With DFT (r2SCAN), we obtain for the SnIn₂ZnN₄ (110) surface (I4̄2m, No. 121) a depth of the valence band maximum below the vacuum level in semilocal DFT of 5.50 eV and a depth of the conduction band minimum below the vacuum level in semilocal DFT of 5.39 eV.